HSE run on TaNb₁₂Sb₃ (Pmmm) (remark: doubtful: the average over energy may be far from the value at the Fermi level itself, and can even change the other way) finished: density of states within about 0.4 eV of the Fermi energy = 0.537 states/eV per atom
SevenNet-l3i5 (machine-learned potential) run on PtNb₂S₄Se₂ (C2/m) (remark: doubtful: it includes the strain energy of another functional's geometry) finished: ΔEf = -0.8 eV/atom
GGA-PBEsol run on Ba2GaAsP (Pmmn), neutral Ga-on-As antisite, 30-atom cell, from the pure elements finished: ΔEf = 2.0 eV
MACE-MPA-0+D3(BJ) (machine-learned potential) run on Ca₂CdI₆ (P-31m) finished: cell volume per atom = 39 Å3/atom
HSE run on In2Sn5 (Immm) finished: density of states within about 0.2 eV of the Fermi energy = 0.464 states/eV per atom
GGA-PBEsol run on Hf₃MoRu₂, (110) slab, about 11 Å thick, with Co for the outermost Ru finished: density of states within about 0.2 eV of the Fermi energy = 0.964 states/eV per atom
PET-MAD-S 1.6 (machine-learned potential) run on ZnCd5Se3Te2S (Pm) finished: G_VRH = 16.19 GPa, aggregate Young's modulus Y (VRH) = 43.51 GPa, highest Γ-point phonon frequency of the simulation cell = 259.2 cm^-1, mixing energy relative to ZnCd₅Se₃Te₃ and ZnCd₅Se₃S₃ in the Pm structure = 4.535 meV per atom, Poisson's ratio (Voigt–Reuss–Hill average) = 0.344, longitudinal sound speed in the polycrystalline material = 3.531 km s⁻¹
r2SCAN+D3(BJ) run on InGeS3 (P-31m), sheet, 1 layer finished: cleaving energy = 0.3 J/m^2
r²SCAN run on SrZnAsF (P4/nmm), (100) surface, 4.1 Å film finished: ionisation energy = 4.2 eV
r²SCAN run on Mn₂Fe₉Co (P-6m2), Ru_{Fe} (site 1 of 5), 11.1% Ru (remark: not the ground state; doubtful) finished: a-axis lattice constant = 2.618 Å, c = 25.64 Å, ⟨dNN⟩ (dopant site, 12-fold coordination) = 2.625 Å, ΔV_atom/V_atom = 1.432 %
rVV10 run on Hf2PtS4Se2 (P3m1) finished: ΔEf = -1.2 eV/atom
HSE run on CuGaSn₃O₈ (Cm), V_{O}⁰ (site 4 of 6), 26-atom cell, from the pure elements (remark: doubtful: it includes the strain energy of another functional's geometry) finished: ΔEf = 4.0 eV
r2SCAN+D3(BJ)-ATM+SOC run on Ba₃ScHf₂O₉ (P-3m1), V_{Hf}⁰, 30-atom cell finished: density of states within about 0.4 eV of the Fermi energy = 0.944 states/eV per atom
r²SCAN run on Zr₁₀Ga₂Cd₃In (Fmm2) finished: density of states within about 0.4 eV of the Fermi energy = 1.121 states/eV per atom, mixing energy relative to Zr₅GaCd₂ and Zr₅GaIn₂ in the I4/mcm structure = -0.022 meV per atom
r²SCAN run on Hf₈Ni₄AsP₃ (Cm) finished: cell volume per atom = 16 Å3/atom
r²SCAN run on Ba4YO5 (I4) finished: cell volume per atom = 20 Å3/atom
HSE06+D3(BJ) run on HfVBr₆ (P-31m), S_{Br}, 1 in 18 finished: calculated highest occupied to lowest unoccupied eigenvalue gap = 2.041 eV, net spin magnetic moment per cell = 8 μ_B, largest on-site spin moment = 2.590 μ_B
AK13 run on Cs₂CaH₄ (I4/mmm) finished: direction-averaged hole mass mh (harmonic mean) = 2.388 m_0
r²SCAN run on MnCu₆Ga (Amm2), Sn_{Ga}, 1 in 4 finished: density of states within about 0.4 eV of the Fermi energy = 0.342 states/eV per atom, net spin magnetic moment per cell = 0.064 μ_B, largest on-site spin moment = 4.089 μ_B
GGA-PBEsol run on Mg₆Pd₂Cu (P-3m1), Au_{Cu}, 1 in 4 finished: density of states within about 0.4 eV of the Fermi energy = 0.329 states/eV per atom
MACE-MPA-0 (machine-learned potential) run on Cs₂U₂O₆BrCl (Pm) finished: S-wave velocity of the polycrystalline material = 1.337 km s⁻¹, θD^el = 152.5 K
GGA-PBEsol run on Hf₄NbC₂N₃ (C2/m), V_{N}⁰ (next to 4 Hf and 2 Nb), 30-atom cell, from the pure elements finished: ΔEf = 3.1 eV
r2SCAN+D3(BJ) run on LaBiO2IBr (Imm2) finished: direction-averaged hole mass mh (harmonic mean) = 1.460 m_0, median energy of optical transitions = 6.188 eV, mixing energy relative to LaBiO₂I₂ and LaBiO₂Br₂ in the P4mm structure = 9.600 meV per atom
HSE run on Pb₅SnTe₆ (P2/m), V_{Pb}⁰ (site 2 of 3), 24-atom cell, from the pure elements (remark: doubtful: it includes the strain energy of another functional's geometry) finished: ΔEf = 2.2 eV